First-principles data

formula & space group & theory & result \\
\hline
Sc(ClO$_{4}$)$_{2}$(OH)·H$_{2}$O & P2$_{1}$/c & r²SCAN+rVV10 & Pugh's ratio B/G 1.75; longitudinal wave speed c$_{L}$ 3.87 km s⁻¹; shear-wave speed c$_{s}$ 2.20 km s⁻¹; mean sound velocity v$_{m}$ 2.45 km s⁻¹; θ$_{Debye}$ 323 K; κ$_{L}$,min 0.91 W/m-K \\
Y$_{3}$IrAl$_{3}$GeSi & P$\bar{6}$ & r²SCAN & small-sphere absorption in water over the 400–700 nm range 9.5 μm²/μm³; small-sphere absorption in water over the 700–1350 nm range 3.0 μm²/μm³ \\
LaYNi$_{2}$Ge$_{2}$ & P$\bar{3}$m1 & r²SCAN & orbital-resolved DOS at E$_{F}$ for La 5d (eV⁻¹ per La atom) 0.72; orbital-resolved DOS at E$_{F}$ for La 4f (eV⁻¹ per La atom) 0.10; orbital-resolved DOS at E$_{F}$ for Y 4d (eV⁻¹ per Y atom) 0.55; orbital-resolved DOS at E$_{F}$ for Ni 3d (eV⁻¹ per Ni atom) 0.97; orbital-resolved DOS at E$_{F}$ for Ge 4s (eV⁻¹ per Ge atom) 0.018; orbital-resolved DOS at E$_{F}$ for Ge 4p (eV⁻¹ per Ge atom) 0.85 \\
MgMn$_{4}$Si$_{8}$O$_{22}$ & P1 & r²SCAN+U & distance to the convex hull 73 meV atom⁻¹; density ρ 3.25 g/cm³ \\
CsAlS$_{3}$ & Cc & r²SCAN+rVV10 & electron DOS effective mass 4.3 m_0; effective density of states in the conduction band at 300 K 2.2e+20 per cm³; E$_{CB2}$ − E$_{CB1}$ 0.02 eV; hole effective mass 2.1 m_0; effective hole mass for density of states calculations 2.0 m_0; effective DOS N$_{v}$ (T = 300 K) 7.3e+19 per cm³ \\
YZnAsO & P4/nmm & r²SCAN & ΔE$_{f}$ -2.04 eV/atom \\
Co$_{2}$NiAl$_{4}$ & R$\bar{3}$m & r²SCAN & Bader partial charge averaged over Co sites -2.95 e; Bader partial charge averaged over Ni sites -1.34 e; Bader partial charge averaged over Al sites 1.81 e \\
C$_{18}$H$_{17}$BrO$_{2}$S & P$\bar{1}$ & r²SCAN+rVV10 & magnitude of the Br quadrupole coupling constant 538 MHz; max. NQR freq. (Br) 270 MHz \\
ZnSbF$_{5}$ & Cc & r²SCAN & number of 3d electrons per zinc atom in filled states 9.9; occupied Zn 3d band center relative to the valence band maximum -4.06 eV; number of 5s electrons per antimony atom in filled states 1.6; occupied Sb 5s band center relative to the valence band maximum -5.05 eV; number of 5p electrons per antimony atom in filled states 1.1; occupied Sb 5p band center relative to the valence band maximum -3.91 eV \\
Hf$_{3}$NiCu$_{2}$Zn$_{3}$ & P$\bar{6}$2m & r²SCAN & volume 15.4 A^3/atom \\
TbNiGe$_{3}$ & Cmmm & r²SCAN & modulus of rigidity 70.6 GPa; Young's modulus 174 GPa; Poisson's ratio 0.23; density ρ 8.10 g/cm³; incompressibility K 106 GPa; universal anisotropy factor A$_{U}$ 0.16 \\
Fe$_{2}$ZrGe & Fm$\bar{3}$m & r²SCAN & Bader partial charge averaged over Fe sites -0.30 e; Bader partial charge averaged over Zr sites 1.25 e; Bader partial charge averaged over Ge sites -0.64 e \\